## CuNi3Pt4 (P4/mmm, tetragonal)
DFT (LDA) results
net moment: 0.36 μB per atom